Computed values

1. CsYSeO3Cl2 (P21/c, No. 14): r2SCAN+rVV10 shifted to the HSE06 gap n (E ∥ b, λ = 589 nm) 1.69, refractive index at 589 nm at 27° to the c axis 1.69, n(589 nm) at 14° from the a axis 1.74
2. Bi3GaPd12 (P4/mmm, No. 123): r2SCAN atomic volume 16.6 Å³/atom